Computed values

Task: estimate the HSE06 on r2SCAN geometries result for a Zn atom (bonded to 4 O; to 5 O without the defect; 2.38 Å from the defect) at an O vacancy holding one H (charge -1; as H on metal; the missing O was bonded to 2 In and 1 Zn; nearest metals In at 2.0 Å, In at 2.1 Å, Zn at 2.4 Å, Ga at 2.8 Å and Ga at 2.9 Å) in amorphous InGaZnO4 (remark: such values missed their lab check; a learned potential made the glass; metals trap two of the electrons, and in HSE06 such forms are almost never as stable as charge +1).
Answer: nuclear quadrupole coupling constant C_Q of ⁶⁷Zn 37.1 MHz

Task: estimate the scalar-relativistic CCSD(T) result for a neutral Na atom interacting with a neutral Ga atom in vacuum (for the lowest-energy unrestricted determinant found) (remark: unlike r2SCAN's).
Answer: twice the total spin projection (2S_z) at 2.6 Å 0.00

Q: What does HSE06 hybrid DFT give for a Pb_Hf center in monoclinic HfO2 (lowest formation energy configuration for each q) (remark: not checked against measurements)?
A: The minimum principal component of the elastic dipole tensor for q = 0 (positive = expansive) is 4.3 eV, the second-largest principal component of the elastic dipole tensor for charge state 0 (positive if the defect expands the lattice) is 5.8 eV and the maximum eigenvalue of the elastic dipole tensor P_ij for q = 0 (positive = expansive) is 7.4 eV.

Q: What does DD-RSH-CAM give for a Pd_Si center in zinc-blende GeSi (remark: less sure for a partly filled d or f shell)?
A: The acceptor ionization energy (0/−1) is 0.76 eV and the (0/−1) charge transition level below the CBM is 0.25 eV.

Q: What does r2SCAN + spin-orbit coupling + Boltzmann transport with a constant mean free path give for InMg3 (space group P63/mmc) (crystal structure from r2SCAN) (remark: the same calculation in r2SCAN missed its lab check; the mean Hall coefficient's sign depends on the scattering that is assumed)?
A: The single-band carrier concentration at 295 K from the absolute value of the mean R_H is 3.92 ×10²² cm⁻³ and the Hall mobility per nm of mean free path at 295 K is 1.49 cm²/Vs.

Task: estimate the ωB97M-V//r2SCAN+rVV10 with a CCSD(T) cluster correction result for the reaction Si3H8(g) + H* → Si2H5* + SiH4(g) (exchange with a surface group; the molecule's Si atom gives one of its own H atoms to the leaving group, and takes the surface's) at a surface Si atom that is rebonded to a step on H-terminated Si(001)-(2×1) stepped surface whose SB step edges are rebonded (surface supercell of 4.73 nm²) (remark: not checked against measurements).
Answer: adsorption energy before reaction (negative if bound) -0.57 eV, overall reaction energy, from separated reactants to separated products -0.49 eV, reaction energy excluding product desorption (separated reactants to adsorbed products) -0.81 eV and desorption energy of the gas-phase product 0.32 eV

Q: What does TASK give for near-interfacial O_i defect in an a-SiO2/a-InGaZnO4 stack (site in a-InGaZnO4 at 1.1 Å from interface no. 2, bound to 3 In in the +2 state and to 1 Ga plus 2 Zn in the -2 state) (remark: one site in one model; the defect moves or rebonds away from this site; the same calculation in HSE06 missed its lab check)?
A: The effective electron correlation energy, U_eff, of the defect in charge state 0 is 0.55 eV.

Q: What does PBE0-D3(BJ)/SMD//B3LYP-D4 give for the aqueous reaction CH3COOH + Ga(OH)2(AsH2)(H2O) → Ga(OH)2(OC(O)(CH3))(H2O) + AsH3 (undissociated solutes at 1 mol L⁻¹ in pure water, no explicit solvent molecules) (remark: checked against only a few measurements)?
A: The ΔG of reaction (25 °C) is -12.5 kJ mol⁻¹.